- Sr4N2HI (R-3m): PET-OMat-S (machine-learned potential) cell volume per atom 23.8 Å³/atom
- YVOSe2 (C2/m), at 2.5 GPa: PBEsol magnetic moment per atom 0.40 μB per atom
- CaGe3S4 (Pm): r²SCAN+rVV10 (remark: doubtful: this method may have relaxed the cell to another structure than the given one) electron effective mass 0.28 m₀
- RbGaF3 (P-1): r²SCAN length of lattice vector a 4.590 angstrom, length of lattice vector b 6.678 angstrom, c-axis lattice parameter 6.709 angstrom, D_calc 3.736 g cm⁻³, average distance from each atom to its closest neighbor 2.025 angstrom, mean Rb–neighbor distance (8 nearest neighbors) 2.911 angstrom
- Hf2Mn (I4/mmm): PET-OMat-S (machine-learned potential) (remark: without LO-TO splitting) highest optical phonon frequency at Γ 188 cm⁻¹
- 2H-WSe2: PBEsol on HSE06 bands + spin-orbit coupling (remark: doubtful) directionally averaged electron mobility at room temperature 204.9 cm²/Vs, electron mobility (⊥ c, 300 K) 202.1 cm²/Vs, electron mobility μe in the loading direction at room temperature 202.1 cm²/Vs, μn (⊥ stress, avg., 300 K) 206.3 cm²/Vs; vs measured: electron mobility 100 cm²/(V s), electron mobility 100 cm²/(V s) (2H, in the basal plane, Hall mobility, n-type)
- HgCu (R-3m): PET-OMat-S (machine-learned potential) cell volume per atom 16.7 Å³/atom
- TiAgGa (Amm2): HSE06 cell volume per atom 16.4 Å³/atom
- Ti4Rh (R-3m): PBEsol cell volume per atom 15.4 Å³/atom
- TiVPd8 (P4/m): LDA (remark: doubtful: it includes the strain energy of another functional's geometry) E_form -0.34 eV/atom
- K3Bi3Te2SSe3 (Cm): PBEsol (remark: doubtful) total (electronic + ionic) dielectric constant 32.8
- Ru2RhNi (P2/m): PBEsol room-temperature resistivity 12.6 μΩ·cm
- GaAl3P2Sb2 (P-4m2), -1% uniaxial strain along [001]: r²SCAN (remark: without LO-TO splitting) highest optical phonon frequency at Γ 404 cm⁻¹
- CuAl2-type FeGe2, +0.8% biaxial strain parallel to (110): r²SCAN (remark: without LO-TO splitting) highest optical phonon frequency at Γ 293 cm⁻¹
- MgZnSiS4 (Imma): BEEF-vdW electron effective mass 0.18 m₀
- Sr2CN2F2 (P-3m1), +1% uniaxial strain along [1-100], other dimensions held: optPBE-vdW lowest optical phonon frequency at Γ (imaginary shown as negative) 67.21 cm⁻¹
- Mg3NF3 (Pm-3m): PET-OMAD-S (machine-learned potential) shear modulus (VRH average) 85.74 GPa, modulus of elasticity (Hill average) 205.3 GPa, second-order elastic constant C11 226.5 GPa, second-order elastic constant C12 56.28 GPa, second-order elastic constant C44 86.18 GPa, Hill-averaged Poisson ratio 0.197
- Zn2STe (R3m), +1.8% shear, axes [0001] and [1-100]: r²SCAN (remark: without LO-TO splitting) highest optical phonon frequency at Γ 326 cm⁻¹
- CsNbO3 (P4mm): PBEsol total (electronic + ionic) dielectric constant 29.9
- HfZrSi (P4/nmm): HSE06 bulk modulus B0 128 GPa
- V3Nb3Pt2 (Pmm2), on the lattice of Ta3Nb3Pt2: HSE06 magnetic moment per atom 0.56 μB per atom
- WMnFeAl (F-43m), +1% biaxial strain in the (001) plane: SevenNet-0 (machine-learned potential) (remark: without LO-TO splitting) highest optical phonon frequency at Γ 338 cm⁻¹
- HfAsSb (P4/nmm): r²SCAN (remark: without LO-TO splitting) highest optical phonon frequency at Γ 206 cm⁻¹
- Cu3Au2Sn (C2/m), -1% biaxial strain in the (010) plane: r²SCAN density of states N(E) averaged over approximately EF ± 0.2 eV 0.291 states/eV per atom